Calculated properties

formula & space group & system & method & remark & result \\
\hline
ordered Mg$_{0.75}$Cd$_{0.25}$Te & P$\bar{4}$3m & As$_{Mg}$ defect, ordered compound, μ$_i$ set to the pure elements & rev-vdW-DF2 with HSE06 band edges & not checked against measurements & formation energy with the Fermi level at midgap 2.96 eV; thermodynamically stable charge state at E$_F$ = E$_{VBM}$ + E$_g$/2 1 e \\
amorphous GaZnO_x (Ga/Zn = 2/1) & - & O atom (bonded to 3 Ga at 1.84 to 1.86 Å), no defects, quench #3 & r2SCAN with semicore states & such values missed their lab check; a learned potential made the glass & electric quadrupole coupling constant C_Q of the O-17 nucleus 5.65 MHz \\
dangling bond on an In atom bonded to two P and one O, close to the interface of In-terminated InP(001) with Al$_2$O$_3$ & - & 0.4 Å into the InP from interface 2, the lower cation-terminated (001) face of InP against Al2O3, total charge 0, reaction: In-H + H′2 → In-H′ + HH′ & HSE06 + transition-state theory with a kT/h prefactor & one path at one site in one model; the products have a lower arrangement; not checked against measurements & decadic logarithm of the ZPVE-corrected rate constant of the reverse reaction in s⁻¹ at 125 °C 7.3; decadic logarithm of the ZPVE-corrected rate constant of the reverse reaction in s⁻¹ at 400 °C 9.9 \\
Ti5Si3 & P63/mcm & B trapped at a vacancy of Si, B next to 9 Ti & RPBE on rescaled r2SCAN geometries & not checked against measurements & binding energy E$_b$ between the vacancy and the B interstitial (zero-point vibrations omitted, positive if binding is favourable) 1.53 eV; B–vacancy binding energy (relative to interstitial B, positive for attraction, with r2SCAN ZPE correction) 1.56 eV \\
gaseous MeCH=NH & - & name: ethanimine & binary-encounter-Bethe (BEB) theory on G0W0 levels//ωB97X-D3(BJ) & not checked against measurements & total ionisation cross section σ$_{ion}$ for 12 eV electrons 0.178 Å²; total ionisation cross section σ$_{ion}$ for 15 eV electrons 0.804 Å²; total ionisation cross section σ$_{ion}$ for 20 eV electrons 2.42 Å²; total ionisation cross section σ$_{ion}$ for 30 eV electrons 4.94 Å²; total ionisation cross section σ$_{ion}$ for 50 eV electrons 7.11 Å²; total ionisation cross section σ$_{ion}$ for 70 eV electrons 7.63 Å² \\
boron nitride (BN) & F$\bar{4}$3m & Si$_{B}$-Si$_{B}$ complex, lowest-energy configuration for each charge state & DD-r2SCAN & the pair may not be bound; not checked against measurements & trap level E$_t$ − E$_v$ (+1/+2) 4.46 eV; rate of change with pressure of E$_T$ − E$_V$ for the (+2/+1) level -1 meV/GPa; shift per unit pressure of the (+2/+1) trap depth measured from the conduction band edge, E$_C$ − E$_T$ 5 meV/GPa \\
rutile titanium(IV) oxide & P4$_2$/mnm & Pt$_{Ti}$ defect, total magnetic moment 1 μB for q = -1 and 0 μB for q = -2 & DD-r2SCAN & the spin is unsure; depends on the cell's size; such barriers missed their lab check, and real ones can be far lower & classical activation energy for electron capture at charge -1, from the CC diagram 0.00 eV; electron capture barrier from Marcus theory (initial charge state -1) 0.00 eV \\
hexagonal lanthanum(III) oxide & P$\bar{3}$m1 & N$_{O}$-Ge$_{La}$ complex, charge +1, spin 1/2, on the O site with 4 La at a mean 2.39 Å, about C1 symmetry, nucleus: La with 7 O at 2.34 to 2.88 Å and 1 N at 3.04 Å, 3.04 Å from the atom with the most spin & DD-PBE0 on HSE06 geometries & this charge is never the stable one; the isotropic part lacks core polarization & ¹³⁹La Fermi contact hyperfine coupling -12.0 MHz; axial component T of the ¹³⁹La A-tensor (A∥ = a$_{iso}$ + 2T) -0.32 MHz \\
carbon (C) & Fd$\bar{3}$m & C$_{i}$-Al$_{C}$ complex, charge 0, spin 1/2, about C1 symmetry, nucleus: C with 4 C at 1.49 to 1.55 Å, 2.24 Å from the atom with the most spin & r2SCAN on HSE06 geometries & in a test radical the isotropic part was over 25% off the all-electron value & isotropic ¹³C hyperfine coupling constant 36.4 MHz; dipolar ¹³C hyperfine coupling constant T (A∥ = a$_{iso}$ + 2T) 4.04 MHz \\
the reaction MoO2Cl2* + Si* → MoO2Cl* + SiCl* on Mo(321) precovered with 5.4 Si per nm² & - & 1.11 nm² cell & harmonic transition-state theory on RPBE//rev-vdW-DF2 & it may split as it lands; the barrier may be too low, as DFT didn't follow the whole path; may be too fast, as any rise to the separated fragments isn't counted & common logarithm of the rate constant of the forward reaction in s⁻¹ per site, at 200 °C and unit coverages 3.5; common logarithm of the rate constant of the forward reaction in s⁻¹ per site, at 300 °C and unit coverages 5.1; common logarithm of the rate constant of the forward reaction in s⁻¹ per site, at 400 °C and unit coverages 6.2 \\
reaction Rh(EtCp)(chd)* + O* → Rh(chd)* + cyclo[C(CH2CH3)(O)CHCHCHCH]* on Rh(211) & - & chd: 1,3-cyclohexadiene & harmonic transition-state theory on r2SCAN+rVV10//rev-vdW-DF2 & the same calculation in rev-vdW-DF2 missed its lab check on barriers; an adsorbate's ring lies on the surface, and has nearly left its metal; a much lower path may exist; only an estimate, as no saddle converged; the slab's lower magnetic state isn't used & common logarithm of the rate constant of the forward reaction in s⁻¹ per site, at 200 °C and unit coverages -15.7; common logarithm of the rate constant of the forward reaction in s⁻¹ per site, at 300 °C and unit coverages -10.6; common logarithm of the rate constant of the forward reaction in s⁻¹ per site, at 400 °C and unit coverages -7.0 \\
first-order saddle point for OH⁻-induced cleavage of the Ti-O bond of Ti(OH)F$_2$-OTi(OH)$_3$ (TiO$_2$ cluster), in water & - & 3 further explicit waters, etchant at 1 mol/L, hydrolysis; at this point: Ti-O breaks & B3LYP-D4/C-PCM & - & Ti–O distance to the leaving group 2.886 Å; magnitude of the imaginary vibrational frequency 88 cm⁻¹ \\
gaseous ScCp2(SiH3) & - & name: bis(cyclopentadienyl)(silyl)scandium & ωB97X-D3(BJ) & - & zero-point energy correction 5.282 eV \\
alpha-quartz silicon(IV) oxide & - & H$_{i}$-Sn$_{Si}$ complex, total magnetic moment 0 μB for q = +1 and 1 μB for q = 0 & DFT (r2SCAN) & such energies were too low in their lab check & photon energy of vertical emission on electron capture at charge +1, if radiative 1.48 eV; vertical optical transition energy for electron ionization at q = 0 5.24 eV; E$_{em}$ for hole capture at q = 0 (vertical, if radiative) 1.37 eV; vertical valence-band-to-defect transition energy, initial charge +1 5.13 eV \\
bare MgO(100) & - & ordered monolayer of the alcohol C12H26O (R-OH → RO* + H*, R = dodecyl, H* on a surface anion), 3.25 molecules per nm², 2 per cell & BEEF-vdW on rev-vdW-DF2 geometries & this kind of calculation missed its lab check; such changes were mostly too negative; protons moved, so the layer isn't quite the equation's product & work function change upon coating (vacuum level shift, no band bending) 0.09 eV \\
sapphire (aluminium oxide) & - & La$_{Al}$-Hf$_{Al}$ complex, charge 0, spin 1/2, about C3 symmetry, nucleus: La with 9 O at 2.16 to 2.98 Å, part of the defect, 3.0 Å from the atom with the most spin & hybrid DFT (HSE06) & - & spin density integrated over the atom's Voronoi cell 0.142 electrons; spin-up minus spin-down s occupation in the atom's PAW sphere 0.001 electrons; site-projected net spin of p character (PAW sphere) 0.003 electrons; d-orbital spin population in the atom's PAW sphere 0.075 electrons; f-orbital spin population in the atom's PAW sphere 0.044 electrons \\